Task: estimate the DFT-r2SCAN result for a free-standing (0001) slab, 0.65 nm thick, of Os (space group P63/mmc, #194) (thickness: 3 atomic layers, adsorbate: H (ordered, top side only), coverage: 7.7 atoms/nm²).
Answer: density of states at the Fermi level (per atom of the conductor) 0.710 states/(eV atom)

Q: What does RPBE on rescaled r2SCAN geometries give for a free-standing [110] nanowire (d = 0.6 nm) of HfN (space group Fm-3m, #225) (Hf4N4 per period, 8 atoms in total)?
A: The density of states at the Fermi level is 0.275 states/(eV atom).

Task: estimate the r2SCAN on PBEsol geometries result for random substitution of platinum by aluminum in PtAl2 (space group Fm-3m, #225) (concentration 17% on the platinum sublattice, 5.8 per 100 sites overall).
Answer: density of states at the Fermi level 0.35 states/(eV atom)

Task: estimate the LDA on PBEsol geometries result for random substitution of molybdenum by zirconium in Mo (space group Im-3m, #229) (defect-to-lattice-site ratio 12.0:100).
Answer: density of states at the Fermi level 0.56 states/(eV atom)